Simulation summary

According to PBEsol, ZrTi2Ag3Zn3In3 (#35) has a Zr–neighbour distance averaged over the 12 closest atoms of 2.957 Å.
According to r2SCAN, ScHfZr3 (#8) has a Zr–neighbour distance averaged over the 12 closest atoms of 3.204 Å and a Hf–neighbour distance averaged over the 12 closest atoms of 3.196 Å.
According to r2SCAN, HfZr2Ga3Al6 (#69) has a Zr–neighbour distance averaged over the 12 closest atoms of 2.918 Å.